Computed values

- AuLuPbS₃ [Cmcm, No. 63]: r²SCAN Au-site V_zz -49.2 ×10²¹ V/m², electric field gradient asymmetry η at the gold nucleus 0.02, magnitude of the Au quadrupole coupling constant 651 MHz, highest zero-field quadrupole resonance frequency of the Au nuclei 326 MHz
- La4GeP2 [Cmcm]: r2SCAN+rVV10 plasma energy ħω_p 1.94 eV, square root of the mean-square Fermi velocity 2.87 ×10⁵ m/s, ρλ 40.0 ×10⁻¹⁶ Ω m², lowest Drude plasma frequency 0.45 eV, max. plasma freq. 2.50 eV, resistivity–mean free path product along the best axis 23.4 ×10⁻¹⁶ Ω m²
- NbI₃ [C2/c, No. 15]: r2SCAN+rVV10 number of electrons in occupied 4d states per Nb atom 4.0, centroid of the occupied Nb 4d PDOS (E_VBM = 0) -2.67 eV, number of electrons in occupied 5p states per I atom 5.2, centroid of the occupied I 5p PDOS (E_VBM = 0) -3.17 eV
- Cs6AlS4 [P63mc]: r2SCAN+rVV10 volume 37.0 Å^3/atom
- AuY₆Se₂S₃ [C2/m, No. 12]: r²SCAN Au-site V_zz -3.88 ×10²¹ V/m², electric field gradient asymmetry η at the gold nucleus 0.28, magnitude of the Au quadrupole coupling constant 51.3 MHz, highest zero-field quadrupole resonance frequency of the Au nuclei 26.0 MHz
- Ta₂Y₅C₇ [Cmmm, No. 65]: r²SCAN hull distance 23 meV atom⁻¹, atomization energy per atom 6.95 eV atom⁻¹, N(E_F) 0.26 per eV per atom, bare Sommerfeld coefficient 8.5 mJ/(mol K²), crystallographic density D_x 6.93 g/cm³, formation enthalpy with spin-orbit coupling -0.534 eV atom⁻¹
- AlGa₂Sr₈ [C2/m, No. 12]: r²SCAN Al-site V_zz 1.03 ×10²¹ V/m², electric field gradient asymmetry η at the aluminum nucleus 0.37
- BaAg2TiO4 [I222]: r²SCAN one-dimensional r.m.s. amplitude of vibration of silver atoms at 298 K 0.130 Å, one-dimensional r.m.s. amplitude of vibration of barium atoms at 298 K 0.111 Å, one-dimensional r.m.s. amplitude of vibration of titanium atoms at 298 K 0.093 Å, one-dimensional r.m.s. amplitude of vibration of oxygen atoms at 298 K 0.124 Å
- Sn₃WP₆O₂₄ [R3, No. 146], 300 K: r²SCAN upper cut-off frequency enclosing 90% of the integrated spectral thermal conductivity κ(ω) 214 1/cm
- Hg2ReF6 [Cmmm]: r2SCAN+rVV10 Hg-site V_zz -24.3 ×10²¹ V/m², electric field gradient asymmetry η at the mercury nucleus 0.06, magnitude of the Hg quadrupole coupling constant 228 MHz, highest zero-field quadrupole resonance frequency of the Hg nuclei 114 MHz
- Al₅Au₂Y [Immm, No. 71], Mössbauer signal from 197Au nuclei: r²SCAN QS(Au) -0.50 mm/s, Au-site V_zz -4.52 ×10²¹ V/m², electric field gradient asymmetry η at the gold nucleus 0.50
- FeHf₃N [Cmcm, No. 63]: r²SCAN mean atomic spin moment of iron including its induced spin density 0.90 μB